Simulation summary

Formula & Space group & Case & Method & Remark & Result \\
\hline
low quartz (silicon dioxide) & - & C–H defect pair (C$_{\mathrm{Si}}$–H$_{\mathrm{i}}$), spin magnetic moments of 1 and 0 μB in charge states 0 and -1, respectively, metastable in charge state -1 & HISS + one-dimensional multiphonon theory with HSE06 coupling & it has rearranged away from the named sites; one charge is never the lowest (negative U); such values missed their lab check badly, and real capture can be far faster & electron-capture cross section of the 0 charge state at room temperature, direct multiphonon process 5.8e-14 cm² \\
monoclinic IGZO & P2/m, #10 & Mg–N defect pair (MgZn–NO), cations ordered, O site, first shell of 2 Ga + 2 Zn with mean distance 1.99 Å, m$_{tot}$ = 1 μB at q = +2 and 0 μB at q = +1, metastable (not lowest-energy) state at q = +1 & DD-r2SCAN + one-dimensional multiphonon theory with HSE06 coupling & one charge is never the lowest (negative U); the pair isn't bound at some charges; such values missed their lab check badly, and real capture can be far faster & hole trapping cross-section at room temperature, direct multiphonon mechanism, trap charge +1 before capture 4.3e-20 cm² \\